Calculated properties

formula, space group, case, theory, theoretical band-gap energy [eV]
CaH2, Fm-3m, "(001) plane strained biaxially by +1%, remaining dimensions unchanged", WC, 0.00
PtRh3Y4, P4/mmm, "(110) plane strained biaxially by +3%, remaining dimensions unchanged", r²SCAN, 0.00